Calculated properties

Ru(0001), with a quarter layer of O in hcp hollows (2×2), Ru atom (in C10H9Ru; bonded to 10 C) of the adsorbed product of the step RuCp2 → C10H9Ru* + H* (RuCp2 dissociates at a C-H bond of a ring), coverage 0.99 per nm²
functional: PBEsol ΔSCF on r2SCAN+rVV10 geometries
remark: its lab check passed, but had no case like this; the product may have lower forms; less sure for a transition metal in a compound
Ru 3d5/2 XPS peak position on a Fermi-referenced binding-energy scale calibrated with one measured line: 280.00 eV
Ru 3d5/2 BE shift from the substrate signal: 0.01 eV

bare RuAl(110), surface Ru atom (bonded to 6 Al and 4 Ru, and to Cl of the adsorbate; 0.2 Å above the adsorbate-free surface's top heavy atom; one of 4 alike) beside intact adsorbed TaCl5, coverage 1.00 per nm²
functional: PBEsol ΔSCF on r2SCAN+rVV10 geometries
remark: its lab check passed, but had no case like this; its calibration, in a metal, may not carry over; at best metastable, as a reacted form is lower
Ru 3d5/2 XPS peak position on a Fermi-referenced binding-energy scale calibrated with one measured line: 278.95 eV